DFT results

At the r2SCAN meta-GGA level, a neutral Cu-on-Al antisite (next to 6 Al, 3 Co and 3 Cu) in CoCuAl4 [P3m1] (24-site supercell) shows a mean outward shift of the defect site's first shell of neighbours of -0.015 Å and a largest shift of a host atom of 0.125 Å.
According to r2SCAN meta-GGA, S substituting for N in Hf2CN [I41/amd] (1 in 8) has a lattice constant a of 4.619 Å, a lattice constant c of 9.302 Å, a mean distance from the doped site to its 6 nearest neighbours of 2.461 Å and a change in volume per atom of 2.940 %.
At the r2SCAN50 level, a neutral He interstitial in CaBi2SnO6 [R3] (40-atom cell) shows a calculated widest gap near the Fermi level of 7.120 eV and a calculated gap between filled and empty levels of 7.120 eV.
At the HSEsol level, Sc2Ni2BiSb [R3m] shows a calculated widest gap near the Fermi level of 0.323 eV and a calculated gap between filled and empty levels of 0.323 eV.